Simulation summary

compound	symmetry	case	theory	remark	result
Cr2NiPtN	No. 123	-	DFT-PBEsol	-	calculated bandgap energy 0.0 eV
HfMoSn	No. 139	-	rev-vdW-DF2	-	formation energy from the elements 0.0 eV per atom
Mg5S3Te2	No. 44	-	PBEsol+D3	doubtful: it includes the strain energy of another functional's geometry	formation energy from the elements -1.2 eV per atom
CrCu3TeSe3	No. 160	-	DFT-PBEsol	-	incompressibility 38 GPa
MnNiPdO6	No. 149	-	DFT-PBEsol	-	effective mass of electrons 0.99 m_0
PdPt	No. 166	-	DFT-PBEsol	without LO-TO splitting	highest-frequency Γ mode without LO–TO splitting 223 cm^-1
Li2CuPS4	No. 82	-	DFT-PBEsol	-	effective mass of electrons 1.24 m_0
GdCuMnGe2	No. 119	biaxially strained by -2.4% in the (100) plane	DFT-r2SCAN	-	density of states within about 0.2 eV of the Fermi energy 0.398 states/eV per atom; spin polarization ratio near the Fermi energy -37.06 %; maximum atom-resolved spin moment 7.187 μ_B; energy difference ΔE with respect to the unstrained lattice 13.62 meV/atom; mean in-plane stress σ∥ (positive = tensile) -5.335 GPa
LaPtIn3	No. 107	biaxially strained by +2% in the (001) plane	PET-OMAD-S (machine-learned potential)	doubtful: it relaxed to a cell whose proportions differ from the given one's by over 8%	energy difference ΔE with respect to the unstrained lattice 5.623 meV/atom; mean in-plane stress σ∥ (positive = tensile) 1.678 GPa
CaLaRu2Sn2	P4mm	+1.5% biaxial strain in the (001) plane	DFT-r2SCAN	without LO-TO splitting	highest-frequency Γ mode without LO–TO splitting 204 cm^-1
PtVTe3S	No. 156	-	v2-sregTM	-	density of states within about 0.2 eV of the Fermi energy 0.590 states/eV per atom; spin polarization ratio near the Fermi energy 52.48 %; maximum atom-resolved spin moment 1.794 μ_B
AgSbO2	No. 15	-	DD-r2SCANH	-	calculated bandgap energy 2.7 eV